Calculated properties

| formula | system | theory | remark | net spin on all the Co atoms [electrons] | net spin on all the Si atoms [electrons] | net spin on all the Zn atoms [electrons] |
|---|---|---|---|---|---|---|
| Si | Zn(Si)–Co(i) center, net charge 0, electron spin 1/2, roughly Cs local symmetry | r2SCAN on HSE06 geometries | the ground state is unsure; may be spin-contaminated | 1.47 | -0.46 | -0.01 |